Simulation summary

non-crystalline InGaZnO4 formed by cooling at 3 kelvin per picosecond, Ga atom (with a share of the trapped electrons; neighbours O at 1.89, 1.91 and 1.95 Å; nearest metal Ga at 2.57 Å; 1.49 Å from the defect) at an O vacancy (charge 0; the missing O was bonded to 1 In and 2 Ga; nearest metals Ga at 1.5 Å, Ga at 1.7 Å, In at 2.4 Å, In at 3.2 Å and Ga at 3.6 Å)
functional: DFT (r2SCAN)
remark: such values missed their lab check; a learned potential made the glass; the sign means little, as η is near 1
C_Q(⁷¹Ga): -16.4 MHz
quadrupolar asymmetry: 0.95